Simulation summary

[DFT (PBEsol)] Co2Pt8ZnCd (I4/mmm, No. 139): mixing enthalpy with respect to P4/mmm CoPt4Zn and P4/mmm CoPt4Cd = 13.48 meV atom⁻¹, Poisson's ratio (Hill) = 0.337, isotropic aggregate VP = 4.469 km/s, speed of sound (shear waves, polycrystal) = 2.216 km/s, elastic-constant Debye temperature TD = 304.2 K